La3Ir2 in R-3, Sr substituting for La (10-fold site), 11.1% Sr by MS0 → near-Fermi-level density of states (DOS, window half-width ≈ 0.4 eV) 0.662 states/eV per atom
Au₂Rh₆Ti in Immm, #71 by r²SCAN → near-Fermi-level density of states (DOS, window half-width ≈ 0.4 eV) 1.064 states/eV per atom
BiCa₂O₄ in Fd-3m, #227, neutral O vacancy (VO), 56-atom cell by r²SCAN → near-Fermi-level density of states (DOS, window half-width ≈ 0.4 eV) 0.298 states/eV per atom
V3S5 in P-1 by r²SCAN (remark: doubtful) → near-Fermi-level density of states (DOS, window half-width ≈ 0.4 eV) 0.397 states/eV per atom, spin polarization near the Fermi level 30.80 %, highest spin moment of any atom 1.751 μ_B
WVTi₃C₅ in R3m, #160, neutral vanadium vacancy (Vac_{V}), 40-atom cell by r²SCAN → near-Fermi-level density of states (DOS, window half-width ≈ 0.4 eV) 0.270 states/eV per atom
Pt₅SrSb in P-1, #2 by r2SCAN+SOC → near-Fermi-level density of states (DOS, window half-width ≈ 0.4 eV) 0.615 states/eV per atom
Ir₉Ti₂Sc in P4/mmm, #123 by SOGGA11 → near-Fermi-level density of states (DOS, window half-width ≈ 0.4 eV) 0.838 states/eV per atom
Hf2AlSi2 in Immm, neutral Si vacancy, 30-atom cell by r2SCAN+SOC → near-Fermi-level density of states (DOS, window half-width ≈ 0.4 eV) 0.333 states/eV per atom
NbSiC2 in Pmn21 by optB88-vdW → near-Fermi-level density of states (DOS, window half-width ≈ 0.4 eV) 0.464 states/eV per atom
GaRh₇ in Fm-3m, #225, neutral Ga vacancy (VGa), 32-atom cell by r²SCAN → near-Fermi-level density of states (DOS, window half-width ≈ 0.4 eV) 1.060 states/eV per atom
GaAgAu₅ in P4/mmm, #123 by HSEsol → near-Fermi-level density of states (DOS, window half-width ≈ 0.4 eV) 0.251 states/eV per atom
Y₈GeTe₃Se₃ in R-3m, #166, I atom occupying a Te lattice site (ITe), 1 in 6 by r²SCAN → near-Fermi-level density of states (DOS, window half-width ≈ 0.4 eV) 0.427 states/eV per atom